[r2SCAN+rVV10] yttrium scandium aluminum nitride (Y2Sc2AlN5) in C2/m, (110) surface plane, 12.1 Å slab: theoretical VBM–CBM gap = 0.92 eV
[DSH] Tl5Te2Br in I4/mcm, neutral Br vacancy, 32-atom cell: theoretical gap between the highest occupied and lowest unoccupied levels = 0.000 eV
[r²SCAN] intermetallic Ca3Ga5 in P2_1/m, neutral vacancy on the Ca sublattice (V_Ca) (next to 6 Ca and 9 Ga), 32-atom supercell: mean outward displacement of first-shell atoms from the defect site = -0.030 angstrom, maximum host-atom displacement = 0.199 angstrom
[HISS] As1 Te1 in Fm-3m: theoretical VBM–CBM gap = 0.00 eV
[PBEsol] Cd3Zn3Se5Te in Cm: formation energy from the elements = -0.55 eV per atom
[r²SCAN] Rh2Pd13 in P-1, (100) surface, 9.0 Å film: density of states within about 0.2 eV of the Fermi energy = 1.159 states/eV per atom, spin polarisation in the vicinity of the Fermi level = -49.05 %
[r2SCAN+D3(BJ)-ATM] intermetallic Au3GaAl2 in P2_1/m, neutral Ga on the Al site (Ga_Al) (8-fold site), relative to the pure elements, supercell of 24 atoms: formation energy E_f = 0.39 eV
[PBEsol] O8 Si1 W3 in C222: volume = 10.6 Å^3/atom
[PBEsol] intermetallic Ta2WCo9 in P4/mmm, neutral vacancy on the Ta sublattice (V_Ta), relative to the pure elements, supercell of 48 atoms: formation energy E_f = 4.58 eV
[MS2] Bi1 Br1 Ca4 Te2 in I4/mmm, As replacing Bi (As_Bi), substitution level 1/5 (remark: doubtful: it includes the strain energy of another functional's geometry): ΔE_sub = -1.11 eV
[LDA] As3 Ba4 In4 P1 in Pm (remark: doubtful: it includes the strain energy of another functional's geometry): formation energy from the elements = -0.88 eV per atom
[r2SCAN+D3(BJ)-ATM] Rh5AgIn4 in P4/mmm, (101) surface, 6.2 Å film: surface formation energy = 2.13 J m⁻²
[r2SCAN+SOC] Ca1 La1 P1 Te1(11-20) surface in R3m, 15.1 Å slab (remark: doubtful: it includes the strain energy of another functional's geometry): surface formation energy = 0.94 J m⁻²
[PBEsol] gold gallium antimonide (Au8Ga2Sb) in P-1, neutral Ga on the Au site (Ga_Au) (8-fold site), 33-atom supercell: mean outward displacement of first-shell atoms from the defect site = -0.027 angstrom, maximum host-atom displacement = 0.189 angstrom
[HSE06] Mg8 Si1 Sn3(111) surface in Pm-3m, 7.7 Å slab: surface formation energy = 0.51 J m⁻²
[BEEF-vdW] intermetallic Ni4AgAl5(110) surface in P4/mmm, 6.1 Å slab: workfunction = 4.85 eV
[DD-r2SCANH+SOC] scandium gallium aluminum nitride (ScGa4Al3N8) in Cm, neutral O in an interstitial position (O_i), 32-atom supercell: theoretical widest gap in the density of states around EF = 4.592 eV, theoretical gap between the highest occupied and lowest unoccupied levels = 4.592 eV
[HSE06] La3Pt2Cu4 in C2/m, (001) surface, 8.0 Å film (remark: doubtful: it includes the strain energy of another functional's geometry): surface formation energy = 0.92 J m⁻²
[r2SCAN+SOC] As3 Ge1 Te4 Y8 in R-3m, Se replacing Te (Se_Te) (site 1 of 2), substitution level 1/8 (remark: doubtful: it includes the strain energy of another functional's geometry): ΔE_sub = -0.70 eV
[r²SCAN] Cs2Rb2ZnBi2 in R-3m: electron effective mass m* = 0.24 m₀
[r2SCAN+rVV10] intermetallic MoRuNi(010) surface in P2_1/m, 4.2 Å slab: density of states within about 0.2 eV of the Fermi energy = 1.137 states/eV per atom
[r2SCAN+rVV10] intermetallic IrIn2(101) surface in I4/mcm, 4.3 Å slab: workfunction = 4.17 eV
[r²SCAN] As2 Ge1 La4 in I-42d, In replacing Ge (In_Ge), substitution level 1/4: ΔE_sub = 1.17 eV
[PBEsol] intermetallic MoRh2 in Cmcm, neutral O in an interstitial position (O_i), 36-atom supercell: density of states within about 0.4 eV of the Fermi energy = 0.750 states/eV per atom
[PBEsol] intermetallic TiCo3Al2 in Cmmm, neutral vacancy on the Ti sublattice (V_Ti), 36-atom supercell: mean outward displacement of first-shell atoms from the defect site = 0.005 angstrom, maximum host-atom displacement = 0.107 angstrom
[HSE06] MoNiP in P-62m: density of states within about 0.4 eV of the Fermi energy = 0.477 states/eV per atom
[PBEsol] ZnCr2SnO6 in R3, neutral Cr vacancy (site 2 of 2), 40-atom cell (remark: doubtful): theoretical widest gap in the density of states around EF = 0.909 eV
[HSE06] intermetallic ScZrZn2 in P4/mmm (remark: doubtful: it includes the strain energy of another functional's geometry): formation energy from the elements = -0.34 eV per atom
[HSEsol] rhombohedral BaBiO3 in R-3: theoretical lowest direct bandgap = 2.068 eV
[PET-OMAD-S+D3(BJ) (machine-learned potential)] Ga8 S1 Se2 Te5 in Pm: formation energy from the elements = -0.35 eV per atom
[PET-MAD-S 1.6 (machine-learned potential)] Ge3 Si1 Ti2 in C222, neutral vacancy on the Ge sublattice (V_Ge) (10-fold site), relative to the pure elements, supercell of 36 atoms: formation energy E_f = 1.12 eV
[r2SCAN+rVV10+SOC] Ge3 Si4 Sn5 in Pm, In replacing Sn (In_Sn) (site 5 of 5), substitution level 1/10: density of states within about 0.4 eV of the Fermi energy = 0.117 states/eV per atom